Calculated properties

r²SCAN run on hafnium orthosilicate (space group I41/amd), F-vacancy pair (F_O–V_O), charge +3, atom: Hf with 7 O at 2.08 to 2.28 Å and 1 F at 2.20 Å, 2.2 Å from the defect finished: ground-state Bader charge of Hf = 2.78 e, Hf Bader charge variation ΔQ with respect to the perfect lattice = 0.04 e
r²SCAN run on monoclinic HfO2 (space group P21/c), S on O's site next to S on O's site, charge +2, on the O site with 3 Hf at 2.04 to 2.14 Å finished: Bader atomic charge at a single Hf site (distance to defect centre: 2.1 Å) = 2.46 e, Bader atomic charge at a single O site (distance to defect centre: 2.4 Å) = -1.30 e, Bader atomic charge at a single Hf site (distance to defect centre: 2.6 Å) = 2.61 e, Bader atomic charge at a single O site (distance to defect centre: 2.6 Å) = -1.34 e, Bader atomic charge at a single O site (distance to defect centre: 3.1 Å) = -1.37 e, Bader atomic charge at a single Hf site (distance to defect centre: 3.1 Å) = 2.55 e
r2SCAN on r2SCAN+rVV10 geometries run on bare diamond(100), with symmetric dimers (2×1), Hf atom (in C8H23HfN4; bonded to 4 N, and to C of the surface) of reacted Hf(NMe2)4 (split into C8H23HfN4 (on C) and H (on C)), adsorbate coverage of 0.99 per nm² (remark: other products may be lower) finished: Bader charge on Hf in the ground state = 2.32 e, Bader charge of Hf with the core hole (hole charge included) = 2.27 e, Bader electrons gained by the adsorbate upon core-hole creation (overestimates the charge transfer) = 0.36
r²SCAN run on monoclinic HfO2(010) between TiN(001) electrodes, Hf atom (bonded to 4 O at 2.04 to 2.17 Å, 1 C at 2.07 Å and 1 N at 2.32 Å; bonded to the added C; 2.3 Å into the monoclinic HfO2(010) from the electrode's outer plane) at interstitial C (2.1 Å into the monoclinic HfO2(010) from the electrode's outer plane) in a stack (remark: one small model of the interface; the stack has a lower, rebuilt form; includes a wider rearrangement of the stack; atoms move off their sites) finished: Bader charge on Hf in the ground state = 2.48 e, number of screening electrons drawn onto the core-hole atom in states within roughly 1 eV of the Fermi energy = 0.24
r²SCAN run on alpha-aluminium oxide, Hf-La pair (Hf_Al–La_Al), charge +1, atom: Hf with 6 O at 2.01 to 2.07 Å, part of the defect finished: ground-state Bader charge of Hf = 2.61 e
r²SCAN run on HfZrO4 (space group Pc), C on O's site next to La on Zr's site, polar orthorhombic phase, Hf and Zr in alternate (001) planes, charge +1, on the O site with 2 Hf at 2.13 to 2.25 Å and 2 Zr at 2.13 to 2.26 Å, atom: Hf with 6 O at 2.04 to 2.18 Å and 1 C at 2.38 Å, 2.4 Å from the defect finished: ground-state Bader charge of Hf = 2.56 e, Hf Bader charge variation ΔQ with respect to the perfect lattice = -0.10 e
r²SCAN run on interstitial Hf in a-SiN:H with 20 at.% H, charge state q = +3, lowest-energy site per supercell, averaged over supercells (remark: the glass is a bond-switching model; the guest binds to a flaw of the glass in some cells) finished: Bader charge of Hf = 2.17 e, net magnetic moment (spin) = 1 Bohr magnetons
r²SCAN run on WC (space group P-6m2), Hf on W's site finished: Bader charge on Hf = 1.87 e, Hf magnetic moment = 0 Bohr magnetons, relaxation volume ΔV_rel = 4.1 Å³, shortest Hf-C interatomic distance = 2.27 Å, shortest Hf-W interatomic distance = 2.84 Å